Simulation summary

pristine Pt(111), reaction C5H7O2* + H2O → Hacac + OH* at a full inhibitor layer of acetylacetone (enol) (bound by Hacac → C5H7O2* + ½ H2; 2.4 per nm²), 1.67 nm² cell
functional: r²SCAN+rVV10
H–C separation at the saddle point for the bond that forms: 1.32 Å
O–H separation at the saddle point for the bond that breaks: 1.30 Å
shorter of the two scissile carbon–platinum bond distances at the transition state: 2.16 Å
carbon–platinum distance in the transition state for the longer of the two such bonds broken in the reaction: 3.38 Å
lower limit of the transition-state imaginary frequency: 1188 cm^-1
zero-point energy correction to the transition-state energy relative to the separated reactants: -0.04 eV

Cu2O(100) with 5.6 bridging OH per nm² (a model of copper's native oxide), carrying the product of O-H* + Ru(dmpd)2 → O-Ru(dmpd)* + Hdmpd, reaction Ru(dmpd)* + H2 → RuH* + Hdmpd, 1.43 nm² cell
functional: r²SCAN+rVV10
remark: the precursor's own reaction is doubtful; the reference surface relaxed to a lower form
H–C separation at the saddle point for the bond that forms: 1.70 Å
Ru–H separation at the saddle point for the bond that forms: 1.64 Å
H-H distance at the transition state, for a bond that the reaction breaks: 1.60 Å
lower limit of the transition-state imaginary frequency: 587 cm^-1

amorphous Si3N4 with surface densities of 4.3 NH2 and 4.3 NH per nm², reaction N-H* + Y(MeCp)3 → N-Y(MeCp)2* + MeCpH (Y(MeCp)3 = tris(methylcyclopentadienyl)yttrium), 1.16 nm² cell
functional: r²SCAN+rVV10
remark: one patch of a glass that a learned potential made; the reference surface relaxed to a lower form; the slab has a lower form
H–C separation at the saddle point for the bond that forms: 1.30 Å
Y–N separation at the saddle point for the bond that forms: 2.36 Å
N–H separation at the saddle point for the bond that breaks: 1.52 Å
Y-C interatomic distance at the TS geometry (min. of 5 bonds broken in the reaction): 2.80 Å
longest yttrium–carbon distance in the transition state among the 5 such bonds broken in the reaction: 3.21 Å
lower limit of the transition-state imaginary frequency: 843 cm^-1

dehydrated amorphous SiO2 with 1.4 free OH groups per nm² and strained, exposed Si atoms, reaction O-H* + RuCp2 → O-Ru(C5H5)* + CpH (RuCp2 = bis(cyclopentadienyl)ruthenium), 1.45 nm² cell
functional: r²SCAN+rVV10
remark: one patch of a glass that a learned potential made; the slab has a lower form
H–C separation at the saddle point for the bond that forms: 1.16 Å
Ru–O separation at the saddle point for the bond that forms: 2.82 Å
O–H separation at the saddle point for the bond that breaks: 1.68 Å
lower limit of the transition-state imaginary frequency: 267 cm^-1

(2×1)-reconstructed Si(100) with each dimer capped by one NH2 and one H (NH2 groups all on the same side of the row), reaction N-H* + RuCp2 → N-Ru(C5H5)* + CpH (RuCp2 = bis(cyclopentadienyl)ruthenium), 1.18 nm² cell
functional: r²SCAN+rVV10
H–C separation at the saddle point for the bond that forms: 1.29 Å
Ru–N separation at the saddle point for the bond that forms: 2.13 Å
N–H separation at the saddle point for the bond that breaks: 1.42 Å
Ru-C interatomic distance at the TS geometry (min. of 5 bonds broken in the reaction): 2.14 Å
longest ruthenium–carbon distance in the transition state among the 5 such bonds broken in the reaction: 2.99 Å
lower limit of the transition-state imaginary frequency: 1017 cm^-1

clean (100) surface of TiN, reaction C8H10N* + H2 → PhNMe2 + H* at a full inhibitor layer of N,N-dimethylaniline (bound by PhNMe2 → C8H10N* + ½ H2; 2.2 per nm²), 1.78 nm² cell
functional: r²SCAN+rVV10
H–C separation at the saddle point for the bond that forms: 1.51 Å
H-H distance at the transition state, for a bond that the reaction breaks: 0.93 Å
N–Ti separation at the saddle point for the bond that breaks: 2.42 Å
C–Ti separation at the saddle point for the bond that breaks: 2.40 Å
lower limit of the transition-state imaginary frequency: 753 cm^-1
zero-point energy correction to the transition-state energy relative to the separated reactants: 0.10 eV

Si0.5Ge0.5(100), with OH on each dimer's Si and H on its Ge, on alternate sides of the row, reaction O-H* + Ru(EtCp)2 → O-Ru(EtCp)* + EtCpH (Ru(EtCp)2 = bis(ethylcyclopentadienyl)ruthenium), 1.22 nm² cell
functional: r²SCAN+rVV10
remark: one random arrangement of the alloy
H–C separation at the saddle point for the bond that forms: 1.14 Å
Ru–O separation at the saddle point for the bond that forms: 2.85 Å
O–H separation at the saddle point for the bond that breaks: 1.75 Å
Ru-C interatomic distance at the TS geometry (min. of 5 bonds broken in the reaction): 2.19 Å
longest ruthenium–carbon distance in the transition state among the 5 such bonds broken in the reaction: 2.42 Å
lower limit of the transition-state imaginary frequency: 266 cm^-1